Calculated properties

- Hf₂ZrSn₃N₈ (space group P1, triclinic): DFT-PBE (remark: doubtful: it includes the strain energy of another functional's geometry) enthalpy of formation -0.64 eV/atom
- GeC₂O₆ (space group C222, orthorhombic): DFT-r2SCAN enthalpy of formation -0.98 eV/atom
- InSbSTe₂, 2D sheet: rSCAN enthalpy of formation -0.23 eV/atom
- BAl₃C₃ (space group P6₃/mmc, hexagonal): PW91 (remark: doubtful: it includes the strain energy of another functional's geometry) enthalpy of formation 0.60 eV/atom
- ordered In₁.₅Ga₀.₅O₃ (space group R3̄, rhombohedral), R3̄-type order, 50% pairs of dissimilar atoms: WC (remark: doubtful: it includes the strain energy of another functional's geometry) enthalpy of formation -1.68 eV/atom
- ordered TaSi₀.₇₅Ge₀.₂₅ (space group Pmmm, orthorhombic): TPSS (remark: doubtful: it includes the strain energy of another functional's geometry) enthalpy of formation -0.23 eV/atom
- Ni₃Fe (space group P2/m, monoclinic): PET-OMat-S (machine-learned potential) enthalpy of formation -0.04 eV/atom
- AlTaO₄ (space group P2/c, monoclinic): DFT-PBEsol (remark: doubtful: it includes the strain energy of another functional's geometry) enthalpy of formation -2.96 eV/atom
- FeCoNi (space group I4mm, tetragonal): DFT-PBE enthalpy of formation -0.01 eV/atom
- YB₆ (space group Pm3̄m, cubic): DFT-PBE enthalpy of formation -0.41 eV/atom
- CaSrNb2O6 (space group P4/mmm): MACE-MPA-0 (machine-learned potential) enthalpy of formation -2.86 eV/atom
- ordered Mg₀.₅Cd₀.₅S (space group P3m1, trigonal): optB88-vdW (remark: doubtful: it includes the strain energy of another functional's geometry) enthalpy of formation -1.25 eV/atom